Calculated properties

crystal, space group, method, E_f [eV per atom]
Ag7(SeO3)4, P1, DFT (r2SCAN), -0.54
Cs2NiPt3Ge4, C222, DFT-PBEsol, -0.39